First-principles data

With ωB97M-V/SMD//B3LYP-D4 with no outer waters, we obtain for aqueous [Al(C2H6O7P2)(H2O)5]⁺ (octahedral, singlet, ligand bound by 1 phosphoryl O, protonated at alcohol O and phosphoryl O ×2; ligand, in any protonation state: 1-hydroxyethane-1,1-diphosphonate) a Wiberg bond order from Al to the ligand's phosphoryl O of 0.48, a lowest Al–O(H2O) WBI of 0.34 and a largest Al–water Wiberg bond order of 0.39.